First-principles data

[PBEsol] GeAsSe, Ga-on-Ge substitution (Ga(Ge)) (site 1 of 2) in a sheet, 12.5% Ga: height difference Δz between the highest and lowest atoms = 3.485 Å, mean dopant-site bond length (CN = 4) = 2.449 Å, relative change in area per atom = 0.092 %
[r2SCAN] GeAs, Al-on-Ge substitution (Al(Ge)) (site 3 of 3) in a sheet, 5.56% Al: height difference Δz between the highest and lowest atoms = 5.043 Å, mean dopant-site bond length (CN = 4) = 2.493 Å, relative change in area per atom = -0.360 %
[r2SCAN] WSe2, Nb-on-W substitution (Nb(W)) in a sheet, 8.33% Nb: height difference Δz between the highest and lowest atoms = 3.358 Å, mean dopant-site bond length (CN = 6) = 2.579 Å, relative change in area per atom = 0.555 %
[PBEsol] GeS2, In-on-Ge substitution (In(Ge)) in a sheet, 12.5% In: height difference Δz between the highest and lowest atoms = 3.139 Å, mean dopant-site bond length (CN = 4) = 2.463 Å, relative change in area per atom = 0.925 %
[r2SCAN] Ga4Se3S, neutral Se on the Ga site (Se(Ga)) (site 4 of 4) in a sheet, 32-atom cell: height difference Δz between the highest and lowest atoms = 5.385 Å, average outward breathing displacement of the defect's nearest neighbours = 0.235 Å, greatest distance moved by any host atom = 0.468 Å
[r2SCAN] Sn2ZrPtS4Se4, neutral vacancy on the Sn sublattice (V(Sn)) in a sheet, 36-atom cell: height difference Δz between the highest and lowest atoms = 3.504 Å, average outward breathing displacement of the defect's nearest neighbours = -0.158 Å, greatest distance moved by any host atom = 1.143 Å
[PBEsol] CoP, (001) film, about 11 Å thick, with B for the outermost P (remark: doubtful): height difference Δz between the highest and lowest atoms = 8.834 Å
[PBEsol] PtSe2, neutral Pt vacancy in a sheet, 36-atom cell: height difference Δz between the highest and lowest atoms = 3.612 Å, average outward breathing displacement of the defect's nearest neighbours = -0.107 Å, greatest distance moved by any host atom = 0.626 Å
[PBEsol] BiSbSTe2, neutral Sb on the Te site (Sb(Te)) (next to 2 Bi and 1 Sb) in a sheet, 20-atom cell: height difference Δz between the highest and lowest atoms = 7.016 Å, average outward breathing displacement of the defect's nearest neighbours = -0.080 Å, greatest distance moved by any host atom = 0.170 Å
[r2SCAN] Al2TeSe, neutral Se-on-Te antisite in a sheet, 36-atom cell: height difference Δz between the highest and lowest atoms = 5.038 Å, average outward breathing displacement of the defect's nearest neighbours = -0.070 Å, greatest distance moved by any host atom = 0.088 Å
[PBE] PdTaNbS6, neutral Pd-on-S antisite (site 1 of 6) in a sheet, 27-atom cell: height difference Δz between the highest and lowest atoms = 3.743 Å, average outward breathing displacement of the defect's nearest neighbours = 0.055 Å, greatest distance moved by any host atom = 0.097 Å
[PBEsol] Zr2P2ClBr, Ge-on-P substitution (Ge(P)) (site 1 of 2) in a sheet, under -2% of biaxial strain in its plane, 12.5% Ge: height difference Δz between the highest and lowest atoms = 7.701 Å, mean dopant-site bond length (CN = 7) = 2.604 Å, relative change in area per atom = 0.000 %
[PBEsol] Sb2Se3, As-on-Se substitution (As(Se)) (site 2 of 3) in a sheet, 8.33% As: height difference Δz between the highest and lowest atoms = 6.035 Å, mean dopant-site bond length (CN = 3) = 2.705 Å, relative change in area per atom = -0.917 %
[PBE+D3(BJ)] RhAsI [P3m1, No. 156], sheet, 2 layers (remark: doubtful): height difference Δz between the highest and lowest atoms = 8.285 Å
[PBEsol] Au, (111) film, about 12 Å thick, with Fe for the outermost Au (remark: doubtful): height difference Δz between the highest and lowest atoms = 8.895 Å, first-neighbor distance from a substitutional site to the film's host atoms = 2.648 Å
[PBE] Mo3Se2S4, neutral vacancy on the Se sublattice (V(Se)) in a sheet, 36-atom cell: height difference Δz between the highest and lowest atoms = 3.475 Å, average outward breathing displacement of the defect's nearest neighbours = -0.004 Å, greatest distance moved by any host atom = 0.102 Å
[PBEsol] SnO, F-on-O substitution (F(O)) in a sheet, 25% F: height difference Δz between the highest and lowest atoms = 2.559 Å, mean dopant-site bond length (CN = 4) = 2.368 Å, relative change in area per atom = -1.377 %
[r2SCAN+D3(BJ)] H4CdZnO4 [P2/m], sheet, 1 layer: height difference Δz between the highest and lowest atoms = 4.107 Å, lattice constant a = 3.312 Å, b = 5.827 Å
[PBE] HgSiCSe, neutral Si on the Se site (Si(Se)) in a sheet, under +1.5% of biaxial strain in its plane, 36-atom cell: height difference Δz between the highest and lowest atoms = 3.512 Å, average outward breathing displacement of the defect's nearest neighbours = -0.205 Å, greatest distance moved by any host atom = 0.234 Å
[PBEsol] HfSe2, neutral Se vacancy in a sheet, under +1% of biaxial strain in its plane, 36-atom cell: height difference Δz between the highest and lowest atoms = 3.337 Å, average outward breathing displacement of the defect's nearest neighbours = 0.401 Å, greatest distance moved by any host atom = 0.402 Å
[rev-vdW-DF2] BAs [P63/mmc, No. 194], sheet, 4 layers (remark: doubtful): height difference Δz between the highest and lowest atoms = 11.11 Å
[PBE] Sb4S3Te3, neutral S on the Te site (S(Te)) (site 1 of 3) in a sheet, 20-atom cell: height difference Δz between the highest and lowest atoms = 7.185 Å, average outward breathing displacement of the defect's nearest neighbours = -0.142 Å, greatest distance moved by any host atom = 0.352 Å
[PBEsol] TiS2, Al-on-Ti substitution (Al(Ti)) in a sheet, 25% Al: height difference Δz between the highest and lowest atoms = 2.890 Å, mean dopant-site bond length (CN = 6) = 2.402 Å, relative change in area per atom = -0.664 %
[PBE] Fe2AsI, Te-on-As substitution (Te(As)) in a sheet, 11.1% Te: height difference Δz between the highest and lowest atoms = 3.856 Å, mean dopant-site bond length (CN = 4) = 2.607 Å, relative change in area per atom = 0.427 %
[r2SCAN] Hf2S3Se, neutral vacancy on the S sublattice (V(S)) (site 1 of 3) in a sheet, 36-atom cell: height difference Δz between the highest and lowest atoms = 3.257 Å, average outward breathing displacement of the defect's nearest neighbours = 0.398 Å, greatest distance moved by any host atom = 0.402 Å
[PBEsol] AlCl3, Se-on-Cl substitution (Se(Cl)) in a sheet, under +1% of biaxial strain in its plane, 4.17% Se: height difference Δz between the highest and lowest atoms = 2.872 Å, mean dopant-site bond length (CN = 2) = 2.483 Å, relative change in area per atom = 0.000 %
[PBEsol] InSbSe3, neutral Se on the Sb site (Se(Sb)) in a sheet, 20-atom cell: height difference Δz between the highest and lowest atoms = 6.596 Å, average outward breathing displacement of the defect's nearest neighbours = -0.135 Å, greatest distance moved by any host atom = 0.195 Å
[PBEsol] WS2, neutral vacancy on the S sublattice (V(S)) in a sheet, under +1.2% of biaxial strain in its plane, 36-atom cell: height difference Δz between the highest and lowest atoms = 3.210 Å, average outward breathing displacement of the defect's nearest neighbours = -0.023 Å, greatest distance moved by any host atom = 0.080 Å
[r2SCAN] BiSb3Se4Te2, neutral vacancy on the Sb sublattice (V(Sb)) (site 1 of 3) in a sheet, 20-atom cell: height difference Δz between the highest and lowest atoms = 7.381 Å, average outward breathing displacement of the defect's nearest neighbours = 0.051 Å, greatest distance moved by any host atom = 0.491 Å
[PBEsol] InGa2Se3, Ge-on-In substitution (Ge(In)) (site 2 of 2) in a sheet, 16.7% Ge: height difference Δz between the highest and lowest atoms = 5.202 Å, mean dopant-site bond length (CN = 4) = 2.524 Å, relative change in area per atom = 0.317 %
[PBEsol] PdTa2S4Se2, As-on-Se substitution (As(Se)) (10-fold site) in a sheet, 16.7% As: height difference Δz between the highest and lowest atoms = 3.838 Å, mean dopant-site bond length (CN = 10) = 2.939 Å, relative change in area per atom = 0.338 %
[r2SCAN] Ga4TeSeS2, neutral Te on the Se site (Te(Se)) in a sheet, 32-atom cell: height difference Δz between the highest and lowest atoms = 4.864 Å, average outward breathing displacement of the defect's nearest neighbours = 0.051 Å, greatest distance moved by any host atom = 0.071 Å